Computed values

At the rev-vdW-DF2//r2SCAN+rVV10 level, the reaction O-H* + O-Cu(acac)* → (O)2Cu* + Hacac (later ligand exchange; following O-H* + Cu(acac)2 → O-Cu(acac)* + Hacac; the grafted Cu is bonded to one O and one OH of the surface) on amorphous SiO2 with 4.1 OH/nm² (slab model with a 1.45 nm² lateral cell) (remark: not checked against measurements; may be largely strain; one patch of a glass that a learned potential made) shows a reaction energy (to the separated products) of 1.69 eV, a reaction energy (to the adsorbed products, before desorption) of 0.77 eV and a desorption energy of the gaseous product of 0.92 eV.